Simulation summary

formula & case & method & remark & electron barrier (interface that the polarization points away from) [eV] & electron barrier (interface that the polarization points toward) [eV] & hole barrier (interface that the polarization points away from) [eV] & hole barrier (interface that the polarization points toward) [eV] \\
\hline
tetragonal BaTiO3(001) thin film (space group P4mm) with iron (001) top and bottom electrodes shorted together & 17 cation layers, BaO-terminated, bcc Fe strained to match the film, abrupt interfaces, single domain & PBEsol on r²SCAN+rVV10 geometries & the same calculation in HSE06 missed its lab check; sensitive to the k-mesh; carriers spilled into the film in r2SCAN+rVV10, so barriers and fields reflect a pinned band edge, not the interface & -0.22 & -0.24 & 2.03 & 2.04 \\